Na1 Sb2 Te2 (Immm) was studied in r2SCAN+rVV10, where its formation energy with respect to competing phases equals 49 meV/atom and its DOS(EF) equals 0.16 per eV per atom.

Hf2 N2 Po1 (P-4m2) was studied in DFT-r2SCAN (remark: with spin-orbit coupling), where its formation energy with respect to competing phases equals 92 meV/atom.

Al1 Co4 Ni4 Pt1 (Cmmm) was studied in DFT-r2SCAN, where its formation energy with respect to competing phases equals 42 meV/atom.

Al1 Ga2 N3 (Cmc2_1) was studied in r2SCAN+rVV10, where its formation energy with respect to competing phases equals 1 meV/atom and its cohesive energy per atom equals 5.07 eV atom⁻¹.

Al16 Cr1 Pb7 S16 Se16 (P2) was studied in HSEsol (remark: with spin-orbit coupling), where its formation energy with respect to competing phases equals 47 meV/atom.

V2O5·3H2O (P1) was studied in r2SCAN+rVV10, where its formation energy with respect to competing phases equals 40 meV/atom.

Within DFT-r2SCAN, Mg1 Mo3 Te4 (P-1) (remark: with spin-orbit coupling) is found to have a formation energy with respect to competing phases of 43 meV/atom.

Ni1 O24 Ti11 (Cmmm) was studied in r2SCAN+U, where its formation energy with respect to competing phases equals 43 meV/atom.